crystal; space group; case; functional; remark; result
N2OSrW; P1; O vacancy (V_O), site 1a at 0.49 0.0 0.04; HSE06 hybrid DFT; further charges may be stable; "(2+/0) CTL above the VBM 1.21 eV; (2+/0) CTL below the CBM 0.20 eV"
rock salt CaS; -; S vacancy (V_S); DD-RSH-CAM; further charges may be stable; "(2+/+) CTL above the VBM 2.06 eV; (2+/+) CTL below the CBM 2.17 eV; (+/0) CTL above the VBM 3.22 eV; (+/0) CTL below the CBM 1.00 eV"